Compound & Space group & Functional & Remark & Formation energy [eV per atom] \\
\hline
AlTiCN & P4/mmm & PET-OMat-S (machine-learned potential) & - & -0.87 \\
Gd3WO6Br3 & P63/m, no. 176 & PBE+U & - & -2.91 \\
SrCo6B4 & P6/mmm, no. 191 & DFT (PBE) & - & -0.11 \\
NaGaS2 & P-6m2, no. 187 & SevenNet-0 (machine-learned potential) & doubtful: it includes the strain energy of another functional's geometry & -0.18 \\
ScAlO3 & R3c & revPBE & doubtful: it includes the strain energy of another functional's geometry & -3.01 \\
Cu3Bi2 & P-3m1, no. 164 & PET-OMAD-S (machine-learned potential) & - & 0.11 \\
InAl3O6 & Cm, no. 8 & DFT (LDA) & doubtful: it includes the strain energy of another functional's geometry & -2.92 \\
GdFe4Al & P6/mmm, no. 191 & PBE+U & - & -0.20 \\
Ga2Al3P2As3 & Cm & MACE-MPA-0+D3(BJ) (machine-learned potential) & - & -0.44 \\
Ge2Ga2Te5 & P-3m1, no. 164 & PET-OMat-S (machine-learned potential) & doubtful: it includes the strain energy of another functional's geometry & -0.13 \\
NaLiAl2O4 & C2/m, no. 12 & DFT (r2SCAN) & doubtful: it includes the strain energy of another functional's geometry & -2.91 \\
AlVAs2I2 & Cm, no. 8 & DFT (LDA) & doubtful: it includes the strain energy of another functional's geometry & -0.33 \\